Computed values

1. Ba$_{2}$PuHfN$_{4}$ (P4mm, #99): DFT (r2SCAN) enthalpy of formation -1.36 eV/atom
2. K$_{4}$Y$_{3}$PaS$_{8}$ (R$\bar{3}$m, #166): r2SCAN+rVV10 enthalpy of formation -2.07 eV/atom
3. SrY2RhO6 (P21/c): DFT (r2SCAN) enthalpy of formation -2.73 eV/atom
4. MnFeGa (P6$_{3}$/mmc, #194): DFT (r2SCAN) enthalpy of formation -0.10 eV/atom
5. CoGaAlO$_{4}$ (P4$_{1}$22, #91): r2SCAN+U enthalpy of formation -2.39 eV/atom
6. In$_{3}$Ga$_{2}$Sn$_{2}$ (C2/m, #12): DFT (r2SCAN) enthalpy of formation 0.09 eV/atom
7. half-Heusler ZrPtPb: DFT (r2SCAN) enthalpy of formation -0.89 eV/atom
8. C$_{6}$Br$_{2}$F$_{4}$ (P2$_{1}$/c, #14): r2SCAN+rVV10 enthalpy of formation -0.56 eV/atom
9. Y$_{3}$ZrIn$_{4}$ (P4/mmm, #123): DFT (r2SCAN) enthalpy of formation -0.52 eV/atom
10. TiZnSn (Amm2): DFT (r2SCAN) enthalpy of formation -0.22 eV/atom
11. Mn$_{2}$RuRh$_{9}$ (P4/mmm, #123): DFT (r2SCAN) enthalpy of formation -0.14 eV/atom
12. Bi$_{4}$V$_{2}$O$_{11}$ (P2/c, #13): DFT (r2SCAN) enthalpy of formation -1.86 eV/atom
13. Mg$_{3}$RhIr$_{2}$In$_{3}$ (P$\bar{6}$2m, #189): DFT (r2SCAN) enthalpy of formation -0.36 eV/atom
14. V$_{2}$Co$_{21}$B$_{6}$ (Fm$\bar{3}$m, #225): DFT (r2SCAN) enthalpy of formation -0.17 eV/atom
15. BaSn$_{2}$O$_{3}$ (C2/m, #12): r2SCAN+rVV10 enthalpy of formation -1.99 eV/atom
16. YPd$_{4}$Sn (C2/m, #12): DFT (r2SCAN) enthalpy of formation -0.68 eV/atom